Calculated properties

At the HSE level, substitutional Cd on the In site (site 4 of 5) in AlIn5As3Sb3 (space group Pm) (1 in every 10 substituted) shows an energy of substitution of 0.86 eV.
At the HSE level, Si substituting for Ga (next to 4 As) in In2GaAs2Sb (space group Pmm2) (1 in 4) (remark: doubtful) shows an energy of substitution of 1.46 eV.
At the WC level, substitutional Se on the O site (site 1 of 3) in Ruddlesden–Popper Ti2Sr3O7 (space group I4/mmm) (1 in every 28 substituted) (remark: doubtful: it includes the strain energy of another functional's geometry) shows an energy of substitution of 5.81 eV.
At the GGA-PBEsol level, substitutional Al on the Ge site (site 1 of 3) in MnNi3La2Ge4 (space group P-4m2) (1 in every 16 substituted) shows an energy of substitution of 0.16 eV.
According to r²SCAN-L, P substituting for As in ScPd4As2 (space group P42/mnm) (1 in 8) (remark: doubtful: it includes the strain energy of another functional's geometry) has an energy of substitution of -0.69 eV.
At the N12 level, Br substituting for Se in 1T-VSe2 (space group P-3m1) (1 in 18) (remark: doubtful: it includes the strain energy of another functional's geometry) shows an energy of substitution of -0.75 eV.
According to mBEEF, substitutional Sb on the Zn site (site 1 of 4) in Zn4Cd2SeTe5 (space group P1) (1 in every 8 substituted) (remark: doubtful: it includes the strain energy of another functional's geometry) has an energy of substitution of 2.48 eV.
According to HSE, substitutional Pd on the Ge site in Zr3GeO8 (space group I-42m) (1 in every 4 substituted) has an energy of substitution of 6.57 eV.
According to GGA-PBEsol, substitutional Cr on the Al site (6-fold site) in δ-Ni2Al3 (1 in every 18 substituted) has an energy of substitution of 2.39 eV.
At the HSE level, substitutional Sc on the Ca site in PtCaSiGe2 (space group I4mm) (1 in every 5 substituted) shows an energy of substitution of 0.62 eV.
At the GGA-PBEsol level, substitutional Si on the Ga site in BiGa2Sr5 (space group Fmmm) (1 in every 8 substituted) shows an energy of substitution of -0.35 eV.
According to GGA-PBEsol, Co substituting for Rh in Ti3IrRhIn3 (space group P3) (1 in 6) has an energy of substitution of 0.89 eV.